Calculated properties

Task: estimate the DFT (PBEsol) result for Ti4IrCu in P4/mmm, tetragonal.
Answer: heat of formation -0.40 eV atom⁻¹

Task: estimate the hybrid DFT (HSE06) result for Nb2W2MoC5 in P3m1 (remark: doubtful: it includes the strain energy of another functional's geometry).
Answer: heat of formation -0.19 eV atom⁻¹

Q: What does PBEsol+SOC give for BaPtSe6 in P-1, triclinic (remark: doubtful: it includes the strain energy of another functional's geometry)?
A: The heat of formation is -0.52 eV atom⁻¹.

Task: estimate the DFT (r2SCAN) result for Au3AgNi2 in P4/mmm.
Answer: heat of formation 0.07 eV atom⁻¹

Q: What does MACE-MPA-0 (machine-learned potential) give for Hf2WTiSi4 in Pmm2, orthorhombic (remark: doubtful: it relaxed to a cell whose proportions differ from the given one's by over 8%)?
A: The heat of formation is -0.34 eV atom⁻¹.

Task: estimate the r2SCAN+D4 result for ordered InTeBr0.5I0.5 in Cm, monoclinic.
Answer: heat of formation -0.70 eV atom⁻¹

Task: estimate the DFT (r2SCAN) result for HfTi2C3 in P3m1, trigonal.
Answer: heat of formation -0.39 eV atom⁻¹

Task: estimate the rSCAN result for CuZr2N in R3m, rhombohedral (remark: doubtful: it includes the strain energy of another functional's geometry).
Answer: heat of formation -0.93 eV atom⁻¹